First-principles data

Task: estimate the DFT (PBE) result for cubic La3Li in Pm-3m, No. 221.
Answer: density of states within about 0.4 eV of the Fermi level 1.573 states/eV per atom, shear modulus (Hill average) 8.91 GPa, Young's modulus (Hill average) 23.85 GPa, Poisson's ratio (Hill average) 0.339, longitudinal speed of sound in a polycrystal 2.643 km/s and transverse speed of sound in a polycrystal 1.306 km/s

Task: estimate the DFT (PBEsol) result for Nb2C in P-3m1.
Answer: density of states within about 0.4 eV of the Fermi level 0.507 states/eV per atom, Drude plasma energy (mean over directions) 3.191 eV, Drude plasma energy (in the basal plane) 3.165 eV, Drude plasma energy (along c) 3.242 eV, resistivity times mean free path, ρλ (mean over directions) 19.42 10⁻¹⁶ Ω m² and resistivity times mean free path, ρλ (in the basal plane) 19.36 10⁻¹⁶ Ω m²